Calculated properties

Within DFT-r2SCAN, a dilute Zn solute in Co₇ZnSi₁₆ (#225) is found to have a solution energy E_sol of the solute of 0.79 eV, a dissolution energy per dopant atom at saturation of 0.79 eV, a dopant relaxation volume of 6.9 Å3 and a binding energy of the impurity-vacancy pair of -0.13 eV.
TiSn₄O₁₀ (#2) was studied in DFT-HSE06, where its V/N equals 12 Å³/atom.
Within r²SCAN+rVV10, a (100) slab of Cu₂SnSeS₂ (#36) (remark: about 0.3 eV more on a face of like energy) is found to have a χ (semilocal DFT) of 4.77 eV and a semilocal IP of 4.90 eV.
A (100) slab of BaNd₂S₄ (#62) was studied in DFT-r2SCAN, where its surface energy equals 0.6 J/m^2.
Zn₄O(AsO₄)₂ (#14) was studied in DFT-r2SCAN, where its ΔH_f equals -1.5 eV/atom.
Within the study of adsorption in BEEF-vdW (on RPBE's structures), a (001) slab of TiTaN (#129) is found to have a Bayesian error estimate σ for the adsorption energy of oxygen (BEEF-vdW) of 0.35 eV, a σ(E_ads) of OH from the BEEF-vdW ensemble of 0.25 eV and a BEEF-vdW ensemble uncertainty in the adsorption energy difference between O and OH of 0.15 eV.
A (20-1) slab of CoSbSe (#10) was studied in DFT-r2SCAN, where its work function Φ equals 5.0 eV.
Within DFT-r2SCAN, perovskite LuGaO₃ (#62) is found to have a ρ of 9.12 g/cm3, a signed distance to the hull of all other phases (positive above) of 35 meV atom⁻¹ and a crystal binding energy relative to isolated atoms of 6.11 eV/atom. In the lab, LuGaO3 (phase not stated) shows a density of 8.8 g/cm³.
Within DFT-r2SCAN, W₂OsAl₂ (#139) is found to have a ρ of 13.73 g/cm3, a signed distance to the hull of all other phases (positive above) of 399 meV atom⁻¹, a crystal binding energy relative to isolated atoms of 6.23 eV/atom and a density of states at the Fermi energy of 0.44 per eV per atom.
Within DFT-r2SCAN, ThRh₃B (#221) is found to have a K_0 of 206 GPa.
Within r²SCAN+rVV10, HfVGa (#74) is found to have a G-modulus of 81 GPa and an elastic modulus (E) of 200 GPa.
Within GW (G0W0 from r²SCAN), Y₂Hf₂O₇ pyrochlore is found to have a computed band gap of 5.4 eV.